First-principles data

According to DFT-r2SCAN, orthorhombic ScRh3Ga2 in Cmmm has a K0 of 188 GPa.

According to DFT-r2SCAN, tetragonal DyCuZnSi2 in I-4m2 has a lowest principal value of ρe-ph at 300 K from the r2SCAN functional of 25.72 micro-ohm cm, a resistivity ratio of the least conductive to the most conductive direction at the r2SCAN level of 1.06, a r2SCAN electron-phonon resistivity at 77 K in the Ziman approximation of 4.36 micro-ohm cm, a r2SCAN phonon-limited TCR at 300 K of 0.372 % per K, a Drude relaxation time at 300 K (r2SCAN) of 12.9 fs and a r2SCAN plasma frequency of 3.77 eV.